We ran RPBE//rev-vdW-DF2 on CH2NC(ads) → CH2(ads) + CN(ads) on Mo(110) and found that its activation barrier from the adsorbed reactant is 0.63 eV.
We ran r2SCAN+rVV10//rev-vdW-DF2 on the reaction cyclo[C(CH2CH3)CH(O)CHCHCHCH]* → PhEt* + O* on Ru(10-11) (PhEt: ethylbenzene) (remark: the same calculation in rev-vdW-DF2 missed its lab check) and found that its activation barrier from the adsorbed reactant is 0.59 eV.
When the reaction Ir(EtCp)(cod)* → Ir(cod)* + (EtCp)* on Ir(111) precovered with 0.6 (EtCp) per nm² (1.61 nm² cell, cod: 1,5-cyclooctadiene) is calculated with RPBE//rev-vdW-DF2 (remark: a lower path, on which other bonds change too, may exist; the saddle is mainly another motion than the bond's breaking; the reactant is unbound in this method, so this means little), the activation barrier from the adsorbed reactant is 1.36 eV.
We ran rev-vdW-DF2 on the elementary step PF2* + * → PF* + F* on Rh(111) (remark: this method missed its lab check) and found that its activation barrier from the adsorbed reactant is 0.80 eV.